DFT results

21R-silicon carbide, -3% uniaxial strain along [1-100] / DFT-PBEsol / a-axis lattice constant 3.018 angstrom / c 53.01 angstrom / mass per unit volume 3.283 g/cm³ / ⟨dNN⟩ 1.859 angstrom / minimum first-shell distance around Si 1.858 angstrom / distance from Si to its farthest first-shell neighbor 1.891 angstrom; vs measured: unstrained SiC (21R (ccchcch stacking), R3m): a = 3.073, c = 52.78 Å (hexagonal axes); unstrained SiC (moissanite, P63mc): density = 3.22 g/cm³ (single crystal)
Zn3SeTe2 (C2/c) / MACE-MPA-0 (machine-learned potential) / enthalpy of formation -0.28 eV/atom
MoIr2Co (Amm2) / DFT-PBEsol / enthalpy of formation -0.26 eV/atom
HfTaCr2C4 (hafnium tantalum chromium carbide) (#166) / PET-OMat-S (machine-learned potential) / volume 10.3 Å³/atom
ordered ZrNbAl0.5Ga0.5 (#99) / MACE-MPA-0 (machine-learned potential) / energy relative to the P4/nmm ordering -0.141 meV/atom
RhGa2Al6 intermetallic (#189) / PET-OMat-S (machine-learned potential) / G_Hill 30.58 GPa / VRH Young's modulus 81.78 GPa / C11 145.3 GPa / C12 54.27 GPa / C13 68.94 GPa / C33 91.87 GPa
Sr8InN4 (strontium indium nitride) (#166) / optPBE-vdW / density of states within about 0.4 eV of the Fermi energy 0.443 states/eV per atom
Ga2Al4P5As (Cm) / mBJ / calculated smallest direct gap 2.341 eV